compound  symmetry  system  theory  remark  result  experimental value
SrPd2In  No. 194  (10-10) slab, 7.9 Å film  HSE06  doubtful  density of states N(E) averaged over approximately EF ± 0.2 eV 0.431 states/eV per atom  -
Ti2Pd2InBi  No. 122  -  HSE06  -  theoretical minimum direct band gap 0.662 eV  -
Zr2TiSiO8  No. 6  -  WC  -  hole effective mass mh* harmonically averaged over directions 1.558 m_e  -
Fe3Al5  No. 123  (110) slab, 8.3 Å film  MEAM (force field)  -  E_surf 1.2 J m-2  -
Ga4NP3  No. 25  Se dopant on a P site (site 2 of 2), 1 in 12  r2SCAN  -  theoretical widest band gap in the vicinity of the Fermi level 0.381 eV; theoretical electronic gap between occupied and empty levels 0.000 eV  -
CaIn2Bi2  P63/mmc  -  PBEsol  -  lowest q = 0 optical phonon frequency ν_opt (minus sign if imaginary) 20.30 cm-1  -
TiCu3Al2  No. 194  -  PBEsol  -  elastic stiffness constant C33 234.0 GPa; elastic stiffness constant C44 56.86 GPa; Poisson's ratio (Hill) 0.298; polycrystalline longitudinal elastic wave velocity vl 6.095 km s⁻¹; polycrystalline transverse sound velocity 3.272 km s⁻¹; Debye temperature from elastic constants 458.5 K  -
Ti5Nb3C2N6  No. 6  neutral vacancy on the Nb sublattice (next to 1 C and 5 N), 32-atom cell, from the pure elements  HSE06  doubtful: it includes the strain energy of another functional's geometry  ΔEf 2.4 eV  -
CdZn7Te8  No. 156  Ga dopant on a Zn site (site 5 of 7), 1 in 21  PBEsol  -  substitution energy E_sub 1.1 eV  -
Ta2Mo2SSe7  No. 6  -  r2SCAN+D3(BJ)  -  unit-cell parameter a 5.835 Å; unit cell dimension b 3.366 Å; cell length c 12.80 Å  -
CaIn2TiO6  R3  neutral In-on-Ca antisite, 40-atom cell, from the pure elements  r2SCAN  -  ΔEf 4.5 eV  -
Au2ZnAt4  No. 111  -  r2SCAN  -  unit-cell parameter a 6.590 Å; cell length c 6.142 Å  -
Ru2CuAl3  P4/nmm  neutral Al vacancy (8-fold site), 24-atom cell  HSE12  -  density of states N(E) averaged over approximately EF ± 0.4 eV 0.224 states/eV per atom  -
alpha-tellurium dioxide  -  (100) slab, 7.3 Å film  HSE03  -  theoretical electronic band gap 4.0 eV  bulk TeO2 (α, P41212): optical gap = 3.75 eV
Pt5Ni4Cu  P4/mmm  (110) surface, 5.7 Å film  r2SCAN  -  density of states N(E) averaged over approximately EF ± 0.2 eV 0.962 states/eV per atom; near-EF spin polarization -58.19 %; maximum atom-resolved spin moment 1.153 Bohr magnetons  -
Ag2Cu4BiAsSe8  No. 38  -  r2SCAN+D3(BJ)-ATM  -  density of states N(E) averaged over approximately EF ± 0.4 eV 0.415 states/eV per atom; energy of mixing ΔE_mix (reference states: AgCu2AsSe4 and AgCu2BiSe4, both in space group I-42m) 11.81 meV atom⁻¹  -
NiCuS4  C2/c  -  r2SCAN+rVV10  -  theoretical electronic band gap 0.0 eV  -
Nb3SiN  No. 63  (110) slab, 12.5 Å film  MGGAC  -  density of states N(E) averaged over approximately EF ± 0.2 eV 0.506 states/eV per atom  -
ZrTaIr2Si2  No. 11  Mo dopant on a Ta site, 1 in 4  PET-OMat-S (machine-learned potential)  -  substitution energy E_sub 0.8 eV  -
Ba5Bi3O  No. 69  neutral vacancy on the Bi sublattice (site 2 of 3), 36-atom cell  r2SCAN  -  mean radial displacement of the defect's first coordination shell (positive outward) 0.126 Å; maximum atomic displacement in the host lattice 0.501 Å  -
NbMo2  No. 139  (110) slab, 6.7 Å film  HISS  doubtful: it includes the strain energy of another functional's geometry  E_surf 3.4 J m-2  -
Na2MnGeO4  No. 7  Sb dopant on a Mn site, 1 in 4  HSE06  -  substitution energy E_sub 4.5 eV  -
WMoSe3Te  No. 164  Bi dopant on a Te site, 1 in 8  TM  doubtful: the moment doesn't fit the electron count, so bands are partly filled on this k-mesh  net spin magnetic moment per cell 0.624 Bohr magnetons; maximum atom-resolved spin moment 0.072 Bohr magnetons  -
EuIn2Ir4Ge4  No. 121  (001) slab, 8.7 Å film  r2SCAN  -  net spin moment 0.6 μB per atom  -
Sc2GeS  No. 166  (10-10) slab, 6.4 Å film  r2SCAN  -  density of states N(E) averaged over approximately EF ± 0.2 eV 0.597 states/eV per atom  -
Ti3Zn3N  Fd-3m  S substituting for N, 1 in 4  HSE06  -  substitution energy E_sub 0.7 eV  -
Nb4SnC2S  P-6m2  (11-20) surface, 4.9 Å film  r2SCAN  -  mean distance to the closest neighbouring atom 2.259 Å; film thickness (nucleus to nucleus) 3.960 Å; separation of the closest pair of atoms 2.078 Å  -
Mg4Zn3O7  No. 139  Ag dopant on a Zn site (site 2 of 2), 6.67% Ag  HISS  -  theoretical electronic gap between occupied and empty levels 2.474 eV; net spin magnetic moment per cell 1 Bohr magnetons; maximum atom-resolved spin moment 0.569 Bohr magnetons  -
CsRbNbVN4  No. 216  -  r2SCAN  -  polycrystalline shear modulus in the Voigt-Reuss-Hill approximation 37.90 GPa; VRH Young's modulus 101.9 GPa; elastic stiffness constant C11 140.5 GPa; elastic stiffness constant C12 92.87 GPa; elastic stiffness constant C44 51.77 GPa; Poisson's ratio (Hill) 0.344  -
InVO4  Cmcm  Na substituting for In, 1 in 6  r2SCAN+rVV10  -  net spin magnetic moment per cell 2 Bohr magnetons; maximum atom-resolved spin moment 0.462 Bohr magnetons  -
TiTa2W5  No. 139  Mn dopant on a Ti site, 1 in 4  PBEsol  -  substitution energy E_sub 0.2 eV  -
LaZrPd2Sb2  No. 164  (10-10) slab, 7.9 Å film  r2SCAN  -  work function φ 4.3 eV  -